Computed values

Crystal	System	Theory	Remark	Result
amorphous InGaZnO4	O atom (bonded to 1 In, 1 Ga and 2 Zn at 1.86 to 2.26 Å), defect-free, quenched sample 3	r2SCAN meta-GGA	such values missed their lab check; a learned potential made the glass	quadrupole coupling C_Q of ¹⁷O -2.71 MHz; field-gradient asymmetry η 0.45
amorphous In-Ga-Zn-O (In:Ga:Zn = 2:1:2)	O atom (bonded to 4 Zn at 1.87 to 2.15 Å), no defects, quench #2	r2SCAN with semicore states	such values missed their lab check; a learned potential made the glass	quadrupole coupling C_Q of ¹⁷O -2.01 MHz